[ωB97M-V//ωB97X-D3(BJ)] gas-phase dissociation SiI(OMe)3⁻ → SiI(OMe)2⁻ + OCH3 (remark: not checked against measurements; the ion is at best metastable): D(0 K) = 2.51 eV
[ωB97M-V//ωB97X-D3(BJ)] gas-phase dissociation IrCp(C4H6)⁺ → IrCp⁺ + 1,3-C4H6, ligand: butadiene (remark: not checked against measurements): D(0 K) = 4.23 eV
[ωB97M-V//ωB97X-D3(BJ)] gas-phase dissociation In(acac)⁻ → In + acac⁻, acac: acetylacetonato (remark: not checked against measurements; the ion is at best metastable): D(0 K) = 1.12 eV
[ωB97M-V//ωB97X-D3(BJ)] unimolecular decomposition ZnHF⁻ → F + ZnH⁻ in vacuum (remark: not checked against measurements): D(0 K) = 4.69 eV
[ωB97M-V//ωB97X-D3(BJ)] gas-phase dissociation AsH2(NEtMe)⁻ → AsH2 + NEtMe⁻ (remark: not checked against measurements; the ion is at best metastable): D(0 K) = 0.95 eV
[ωB97M-V//ωB97X-D3(BJ)] gas-phase dissociation TiCp(OMe)⁺ → TiCp⁺ + OCH3 (remark: not checked against measurements): D(0 K) = 4.45 eV
[ωB97M-V//ωB97X-D3(BJ)] gas-phase dissociation AlMe(AsH3)⁺ → AlMe⁺ + AsH3 (remark: not checked against measurements): D(0 K) = 0.96 eV
[ωB97M-V//ωB97X-D3(BJ)] gas-phase dissociation toluene⁺ → CH2Ph⁺ + H (remark: not checked against measurements): D(0 K) = 2.37 eV
[ωB97M-V//ωB97X-D3(BJ)] gas-phase dissociation Ir(hfac)(cod)⁺ → Ir(hfac) + cod⁺, cod: 1,5-cyclooctadiene, hfac: hexafluoroacetylacetonato (remark: not checked against measurements): D(0 K) = 6.26 eV
[ωB97M-V//ωB97X-D3(BJ)] the gas-phase dissociation GaH2(NHMe)⁻ → GaH2⁻ + NHMe (remark: not checked against measurements; the ion is at best metastable): D(0 K) = 2.32 eV
[ωB97M-V//ωB97X-D3(BJ)] the gas-phase dissociation O2⁻ → O⁻ + O, parent molecule: oxygen (remark: not checked against measurements): D(0 K) = 4.13 eV
[ωB97M-V//ωB97X-D3(BJ)] the gas-phase dissociation SnMe2(NMe2)⁻ → SnMe(NMe2) + CH3⁻ (remark: not checked against measurements): D(0 K) = 2.89 eV
[ωB97M-V//ωB97X-D3(BJ)] gas-phase dissociation Ti(OiPr)4⁻ → Ti(OiPr)3 + OiPr⁻ (remark: not checked against measurements): D(0 K) = 2.91 eV
[ωB97M-V//ωB97X-D3(BJ)] unimolecular decomposition GaH(NH2)2⁻ → H + Ga(NH2)2⁻ in vacuum (remark: not checked against measurements; the ion is at best metastable): D(0 K) = 1.73 eV
[ωB97M-V//ωB97X-D3(BJ)] the gas-phase dissociation GaCl(NH2)⁻ → GaCl + NH2⁻ (remark: not checked against measurements): D(0 K) = 2.96 eV
[ωB97M-V//ωB97X-D3(BJ)] the gas-phase dissociation IrBr4⁻ → IrBr3⁻ + Br (remark: not checked against measurements; a ground state's spin is unsure): D(0 K) = 2.68 eV